{"formula": "Al0.25Ga0.75N with Si3N4 films on its polar faces", "case": "N atom (bonded to 1 H at 1.04 Å, 2 Si at 1.78 to 1.89 Å and 1 Ga at 2.17 Å; 1.5 Å into the amorphous Si3N4 from the interface at the metal face (0001) of Al0.25Ga0.75N) in a stack", "xc": "HSE06 ΔSCF", "remark": "atoms' shifts narrowly missed their lab check; one small model of the interface; includes this model's interface dipole", "ΔBE(N 1s) vs. the Al0.25Ga0.75N interior mean [eV]": 1.37}
{"formula": "amorphous InGaZnO4 of low density (5.53 g/cm³)", "case": "O atom (bonded to 2 In and 2 Zn; 3.93 Å from the defect) at interstitial H (charge +1; as a hydroxyl; nearest metals Zn at 2.5 Å, In at 2.6 Å, In at 2.6 Å, In at 2.7 Å and Ga at 2.9 Å)", "xc": "r2SCAN", "remark": "such values missed their lab check; a learned potential made the glass", "¹⁷O quadrupolar coupling constant C_Q [MHz]": -1.75, "quadrupole asymmetry parameter η": 0.82}
{"formula": "Ti-substituted wurtzite Zn0.67Mg0.33O (cation-site fraction 2.08%) with compensating cation vacancies (cation-site fraction 2.08%)", "case": "stress-free, Zn30Mg16TiO48 SQS supercell, one configuration", "xc": "r2SCAN+rVV10", "effective CN of Zn": 4.0, "average bond length lav of Zn [Å]": 1.968, "effective CN of Mg": 4.0, "average bond length lav of Mg [Å]": 1.963, "effective CN of Ti": 3.9, "average bond length lav of Ti [Å]": 1.837}
{"formula": "a-SiO2 functionalized with OH at 4.1 groups/nm²", "case": "O atom (in C5H13O2Si; bonded to C and Si; accepting an H bond from O; one of 2 alike) of the adsorbed product of the step O-H* + Si(nPr)(OMe)3 → O-Si(nPr)(OMe)2* + MeOH, θ = 0.69 nm⁻²", "xc": "r2SCAN+rVV10", "remark": "one small patch, and a learned potential made the glass; the surface is metastable, as it has a lower form; the product may have lower forms", "bond length d(O-C) [Å]": 1.43, "bond length d(O-Si) [Å]": 1.64, "H-bond distance as acceptor, measured to the H on the donor O [Å]": 1.78, "vertical position with respect to the top non-H surface atom prior to adsorption [Å]": 1.1}
{"formula": "Co(0001) with 7.1×10¹⁴ Cl/cm² on its terrace", "case": "etch step *CoCl + *Cl → CoCl2(g) (the Co is an adatom, and takes Cl from the terrace), periodic surface cell, 0.84 nm² in area", "xc": "transition-state theory on r2SCAN+rVV10", "remark": "not checked against measurements; the products lie above the transition state", "log10 of the rate constant of the barrier-crossing step at 25 °C, with k in s⁻¹": 11.4, "log10 of the rate constant of the barrier-crossing step at 250 °C, with k in s⁻¹": 11.8, "log10 of the rate constant of the barrier-crossing step at 600 °C, with k in s⁻¹": 12.0}
{"formula": "the gas-phase dissociation Htfac⁻ → CF3C(OH)CHCO + CH3⁻", "case": "parent molecule: trifluoroacetylacetone (enol)", "xc": "ωB97M-V//ωB97X-D3(BJ)", "remark": "not checked against measurements", "0 K dissociation energy [eV]": 4.60}
{"formula": "gas-phase MoI4···AlH(CH3)2 adduct formed prior to ligand exchange to MoHI3 and Al(CH3)2I", "case": "triplet state", "xc": "r2SCAN-D4//ωB97X-D3(BJ)", "remark": "not checked against measurements", "enthalpy at 298 K with respect to the infinitely separated reactants [kJ/mol]": -20.6}
{"formula": "the third transition state in the aqueous cleavage of the Ti-O bond of Ti(OH)3-OTi(OH)3 (a cluster model of TiO2) by H3PO4", "case": "3 further explicit waters, etchant at 1 mol/L, a path on which the metal first binds the new group; at this point: H transfer", "xc": "B3LYP-D4/C-PCM", "length of the Ti–O bond to the leaving group [Å]": 1.975, "abs(ν_imag) [1/cm]": 747}